Mn2FePd8 [C2/m] by r²SCAN -> stiffness matrix element C11 263 GPa, stiffness matrix element C12 140 GPa, stiffness matrix element C13 96.8 GPa, stiffness matrix element C22 207 GPa, stiffness matrix element C23 141 GPa, stiffness matrix element C33 264 GPa
reidite (ZrSiO4) [I41/a] by r²SCAN -> stiffness matrix element C11 449 GPa, stiffness matrix element C12 197 GPa, stiffness matrix element C13 156 GPa, stiffness matrix element C33 335 GPa, stiffness matrix element C44 98.4 GPa, stiffness matrix element C66 149 GPa
SrPdZn2 [No. 63] by r²SCAN -> stiffness matrix element C44 16.5 GPa, stiffness matrix element C55 19.8 GPa, stiffness matrix element C66 17.7 GPa
Cu2Mn3Ti(PO4)6 [No. 1] by r²SCAN+U -> stiffness matrix element C11 194 GPa, stiffness matrix element C12 80.0 GPa, stiffness matrix element C13 62.8 GPa, stiffness matrix element C22 170 GPa, stiffness matrix element C23 60.3 GPa, stiffness matrix element C33 141 GPa
BaMgCu2 [P63/mmc] by r²SCAN -> stiffness matrix element C11 71.7 GPa, stiffness matrix element C12 43.8 GPa, stiffness matrix element C13 18.0 GPa, stiffness matrix element C33 57.1 GPa, stiffness matrix element C44 9.9 GPa
C38H24Co2N6O10 [P-1] by r²SCAN+rVV10 -> stiffness matrix element C45 12.2 GPa, stiffness matrix element C46 3.6 GPa, stiffness matrix element C56 6.5 GPa
Ag4NiF7 [No. 2] by r²SCAN+U -> stiffness matrix element C45 -1.8 GPa, stiffness matrix element C46 0.2 GPa, stiffness matrix element C56 -6.0 GPa
Ti8GaC4 [No. 87] by r²SCAN -> stiffness matrix element C11 208 GPa, stiffness matrix element C12 150 GPa, stiffness matrix element C13 79.3 GPa, stiffness matrix element C33 346 GPa, stiffness matrix element C44 108 GPa, stiffness matrix element C66 98.0 GPa